{"compound": "wurtzite aluminum nitride", "space_group": "P6_3mc, No. 186", "system": "beryllium atom occupying an aluminum lattice site (BeAl), charge state -1", "method": "r²SCAN", "nearest-neighbor Be–N distance [Å]": 1.83, "bond-stretching force constant k between Be and its nearest N neighbor [eV/Å²]": 1.0, "beryllium–nitrogen separation for the 2nd through 4th closest neighboring nitrogen atoms [Å]": 1.84, "radial force constant kr between Be and each of the 2nd to 4th closest neighbouring N atoms [eV/Å²]": 0.7}